DFT results

Crystal, System, Theory, Direction-independent on-site spring constant k of magnesium [eV/Å²]
zinc-blende GeSi, "substitutional Mg on the Si site (Mg_{Si}), ordered cell, defect charge -2", r2SCAN, 8.6